Calculated properties

Compound & Symmetry & Case & Functional & Remark & Result \\
\hline
Sn₂SiS₄ & P2₁/c, no. 14 & +1.5% uniaxial strain along [010] & rev-vdW-DF2 & doubtful & electron effective mass 0.82 mₑ \\
GaTaTe4 & P2/m & - & MACE-MPA-0 (machine-learned potential) & doubtful: it includes the strain energy of another functional's geometry & ΔH_f -0.22 eV/atom \\